Computed values

## copper vanadium sulfide (Cu2VS4) (P-42m), atomically thin sheet, 2 layers
optB86b-vdW results
density of states within about 0.2 eV of the Fermi energy: 0.817 states/eV per atom

## rhodium palladium oxide (RhPdO2) (R-3m)
MS-PBEl results
density of states within about 0.2 eV of the Fermi energy: 0.130 states/eV per atom

## ZrRu2Si2 (I4/mmm), (100) surface, 4.1 Å film
HISS results
density of states within about 0.2 eV of the Fermi energy: 0.683 states/eV per atom

## (11-20)-oriented Sc2PBi surface (R-3m), 7.6 Å film
r²SCAN+SOC results
density of states within about 0.2 eV of the Fermi energy: 0.358 states/eV per atom

## titanium zinc telluride (Ti6ZnTe2) (P-62m), (10-10)-oriented surface, 12.2 Å film
HSE results
density of states within about 0.2 eV of the Fermi energy: 0.622 states/eV per atom

## tantalum niobium tungsten carbide (Ta2NbWC2) (P3m1), (11-20)-oriented surface, 7.7 Å film
vdW-DF3-opt2 results
density of states within about 0.2 eV of the Fermi energy: 0.713 states/eV per atom

## Ag-Cu-In compound Ag2Cu2In (R-3m), (10-11)-oriented surface, 10.0 Å film
SG4 results
density of states within about 0.2 eV of the Fermi energy: 0.298 states/eV per atom

## MoSi2 (moly disilicide), (101)-cut slab, about 12 Å thick, with Al for the outermost Si
PBEsol+SOC results
density of states within about 0.2 eV of the Fermi energy: 0.760 states/eV per atom

## Pd-Au-In compound PdAu6In2 (C2/m), (010)-oriented surface, 4.1 Å film
HSEsol results
remark: doubtful: the cells may differ in a second way, such as a distortion that only some of them made, so their differences needn't come from the stated change
density of states within about 0.2 eV of the Fermi energy: 0.176 states/eV per atom

## tantalum aluminum silicide (TaAlSi), (0001)-cut slab, about 11 Å thick, with In for the outermost Al
MS0 results
density of states within about 0.2 eV of the Fermi energy: 0.474 states/eV per atom

## Sc4RuZnGa2 (R-3m), (10-10) surface, 6.7 Å film
HSE results
density of states within about 0.2 eV of the Fermi energy: 0.441 states/eV per atom

## Ti-Nb-Mo-Co compound TiNbMoCo (Imm2), (010)-oriented surface, 4.3 Å film
AM05 results
density of states within about 0.2 eV of the Fermi energy: 1.467 states/eV per atom

## Ir-Co-Al compound IrCo5Al6 (Cmmm), (010)-oriented surface, 6.1 Å film
GGA-PBEsol results
density of states within about 0.2 eV of the Fermi energy: 0.864 states/eV per atom

## Sr-Co-Ga compound SrCo2Ga5 (Immm), (100)-oriented surface, 5.9 Å film
GGA-PBEsol results
density of states within about 0.2 eV of the Fermi energy: 0.535 states/eV per atom

## manganese cobalt germanide (MnCoGe) (Pnma), (001)-oriented surface, 10.5 Å film
GGA-PBEsol results
density of states within about 0.2 eV of the Fermi energy: 0.678 states/eV per atom
spin polarisation in the vicinity of the Fermi level: -24.52 %
highest spin magnetic moment among all atomic sites: 3.187 μ_B

## Ti-Al compound Ti2Al (P63/mmc)
HSE results
density of states within about 0.2 eV of the Fermi energy: 0.750 states/eV per atom